compound & system & theory & remark & result \\
\hline
Si(111), with one F on each top Si atom & etch step (*Si)2SiF2 + Br2(g) → (*Si)SiBrF2 + *SiBr (Br2 breaking the Si-Si back bond; once the site has reacted with 1 F2), 1.15 nm² cell & HSE06-D3(BJ)//r2SCAN+rVV10 & an adsorbed atom starts beneath the surface; its k-points omit Γ, so the gap may be too wide & calculated E_gap (thin slab, incl. surface states, before reaction) 1.90 eV; vacuum-aligned HOMO level of the starting slab -7.36 eV; slab LUMO energy vs. vacuum before the reaction step -5.45 eV \\
α-cristobalite SiO2(101) with 4.9 single silanols per nm² & reaction O-H* + SiI4 → O-SiI3* + HI (first ligand exchange), 1.63 nm² cell & HSE06-D3(BJ)//r2SCAN+rVV10 & - & calculated energy gap of the unreacted thin slab including surface states 7.75 eV; vacuum-referenced highest occupied level of the unreacted slab -9.20 eV; energy of the slab's lowest unoccupied state relative to the vacuum level before reaction -1.44 eV; calculated band gap E_g of the thin slab with surface states at the transition-state geometry 2.84 eV; calculated post-reaction bandgap of the thin slab with surface states included and any volatile product desorbed 4.71 eV; slab HOMO energy vs. vacuum after reaction (any gas-phase product removed) -7.34 eV \\
Br-terminated Ge(100)-(2×1) (one Br per dimer atom) & etch step F2(g) → 2 F (near the surface, with no covalent bond to it), with none of the surface's bonds parted (the first reaction of F2 near the Ge-Ge dimer bond of (*Ge)2(*GeBr)GeBr), 1.28 nm² surface cell & HSE06-D3(BJ)//r2SCAN+rVV10 & its k-points omit Γ, so the gap may be too wide & calculated E_gap (thin slab, incl. surface states, before reaction) 1.64 eV; vacuum-aligned HOMO level of the starting slab -6.29 eV; slab LUMO energy vs. vacuum before the reaction step -4.66 eV \\
β-Si3N4(0001) with 6.0 Cl and 6.0 NH per nm² & etch step (*N)2(*NH)SiCl + HF(g) + NH3(g) → (*N)2SiClF + *NH2 + NH3(g) (HF breaking the Si-N back bond (to *NH), with NH3 as the proton's relay), 1.50 nm² cell & HSE06-D3(BJ)//r2SCAN+rVV10 & one edge is a state of the slab's back & calculated E_gap (thin slab, incl. surface states, before reaction) 4.97 eV; vacuum-aligned HOMO level of the starting slab -7.06 eV; slab LUMO energy vs. vacuum before the reaction step -2.09 eV \\